{"compound": "Co8Al", "space_group": "I4/mmm", "method": "HSE06", "computed VBM–CBM gap [eV]": 0.00}
{"compound": "Pd3Au(100)", "space_group": "#139", "system": "film 3.9 angstroms in thickness", "method": "PBEsol", "density of states within about 0.2 eV of the Fermi energy [states/eV per atom]": 1.937}
{"compound": "Cr2RhN(11-20)", "space_group": "#160", "system": "film 4.0 angstroms in thickness", "method": "MACE-MPA-0 (machine-learned potential)", "γ_surf [J m⁻²]": 2.24}
{"compound": "Pt3Rb2Se4", "space_group": "No. 69", "system": "K atom occupying a Rb lattice site, 1 in 8", "method": "r2SCAN", "unit-cell edge length a [Å]": 6.588, "b-axis lattice constant [Å]": 11.35, "lattice constant c [Å]": 13.35, "average distance from the impurity site to the 15 nearest atoms [Å]": 3.773, "relative variation of the volume per atom [%]": -0.558}
{"compound": "V8Zn", "space_group": "#139", "method": "PBEsol", "density of states within about 0.4 eV of the Fermi energy [states/eV per atom]": 1.235}
{"compound": "Ca7Pd2Au2(010)", "space_group": "#44", "system": "film 7.6 angstroms in thickness", "method": "r2SCAN", "density of states within about 0.2 eV of the Fermi energy [states/eV per atom]": 0.731}
{"compound": "MoAl4", "space_group": "I4/m", "system": "(100) surface, 9.8 Å film", "method": "HSE06", "E_vac − EF [eV]": 4.66}
{"compound": "Li4RuH6", "space_group": "#167", "system": "neutral Ru antisite on the Li site (RuLi) (8-fold site), simulation box of 44 atoms", "method": "r2SCAN", "mean outward relaxation of the nearest neighbours around the defect [Å]": -0.060, "maximum host-atom displacement [Å]": 0.286}
{"compound": "ordered Cd0.5Hg0.5Te(110)", "space_group": "#122", "system": "film 9.2 angstroms in thickness", "method": "Stillinger-Weber (force field)", "γ_surf [J m⁻²]": 0.51}
{"compound": "ordered Mg0.125Cd0.5Zn0.375S", "space_group": "#6", "system": "In substitutional on Cd (InCd) (site 3 of 4), 1/8 substitution", "method": "r2SCAN", "substitution energy [eV]": 1.11}
{"compound": "Sr2YS3", "space_group": "#164", "method": "SevenNet-0 (machine-learned potential)", "Hill shear modulus [GPa]": 29.79, "Young's modulus (Voigt–Reuss–Hill average) [GPa]": 75.39, "elastic stiffness c11 [GPa]": 93.06, "elastic stiffness c12 [GPa]": 31.67, "elastic stiffness c13 [GPa]": 38.48, "elastic stiffness c33 [GPa]": 78.57}
{"compound": "YAg8Al4", "space_group": "C2/m", "system": "Zn substituting for Al, 1 in 8", "method": "PBEsol", "density of states within about 0.4 eV of the Fermi energy [states/eV per atom]": 0.354}
{"compound": "Ag7CuAu", "space_group": "Cm", "method": "HSE06", "density of states within about 0.4 eV of the Fermi energy [states/eV per atom]": 0.220, "alloy formation enthalpy from the C2/m parent compounds Ag7Cu2 and Ag7Au2 [meV/atom]": -3.599}
{"compound": "Y6CSe3S2", "space_group": "#12", "method": "optB86b-vdW", "remark": "doubtful: it includes the strain energy of another functional's geometry", "E_f [eV per atom]": -1.85}
{"compound": "PtCu3(111)", "space_group": "#221", "system": "film 10.6 angstroms in thickness", "method": "PBEsol", "γ_surf [J m⁻²]": 1.74}
{"compound": "Sc5Zn4Al(101)", "space_group": "#123", "system": "film 6.5 angstroms in thickness", "method": "r2SCAN+rVV10", "γ_surf [J m⁻²]": 1.79}